SrNi2As2 (I4/mmm) (+3% biaxial strain in the (001) plane, other dimensions held) was studied in LDA, where its density of states N(E) averaged over approximately E_F ± 0.2 eV equals 0.638 states/eV per atom.
Within LDA, cubic LaHg (Pm-3m) (in the LaZn lattice) is found to have a density of states N(E) averaged over approximately E_F ± 0.2 eV of 1.107 states/eV per atom and an average Fermi velocity of 4.663 10⁵ m/s.
Within LDA, C11b WSi2 (under uniaxial strain of -1.2% in the [001] direction) is found to have a density of states N(E) averaged over approximately E_F ± 0.2 eV of 0.084 states/eV per atom.
Within r2SCAN+rVV10, cubic Mg2AuAg (Fm-3m) is found to have a density of states N(E) averaged over approximately E_F ± 0.2 eV of 0.246 states/eV per atom and an average Fermi velocity of 13.51 10⁵ m/s.